2H-AlN, antimony substitutional on aluminum (Sb_Al)
functional: DD-RSH-CAM
(2+/0) charge transition level above the VBM: 3.89 eV
(2+/0) charge transition level below the CBM: 2.50 eV

reaction HI* + Br* → HBr* + I* on Mo(110) precovered with 6.2 I per nm², 1.12 nm² cell
functional: harmonic transition-state theory on r2SCAN+rVV10//rev-vdW-DF2
remark: the same calculation in rev-vdW-DF2 missed its lab check on clean surfaces' barriers; only an estimate, as no saddle converged
log10(k_f/s⁻¹) at 200 °C, per site at unit coverages: -6.0
log10(k_f/s⁻¹) at 300 °C, per site at unit coverages: -2.7
log10(k_f/s⁻¹) at 400 °C, per site at unit coverages: -0.5
300 °C reverse rate constant per site at unit coverages, log10(k/s⁻¹): -2.8